Computed values

At the DFT-LDA level, Ca2MnAg3Ge4 (#21) (remark: doubtful: it includes the strain energy of another functional's geometry) shows a mixing enthalpy with respect to I4/mmm CaAg2Ge2 and I4/mmm CaMn2Ge2 of -11.23 meV/atom.